r²SCAN+rVV10 gives glassy Si13.5Al10.8B7.7Mg6.6O61.4 (remark: a learned potential made the glass) an ion-clamped dielectric constant of 2.40 and a static relative permittivity of 5.67. r²SCAN+rVV10 predicts that amorphous Sn62In27Al11 oxide (remark: a learned potential made the glass) has an ion-clamped dielectric constant of 4.19 and a static relative permittivity of 14.2. r²SCAN+rVV10 gives amorphous Si53Ca47 oxynitride with 16% N (remark: a learned potential made the glass) an ion-clamped dielectric constant of 2.94 and a static relative permittivity of 9.64. r²SCAN+rVV10 gives glassy B13.1Si12.3Ca10.7Al3.6O60.3 (remark: a learned potential made the glass) an ion-clamped dielectric constant of 2.48 and a static relative permittivity of 6.65.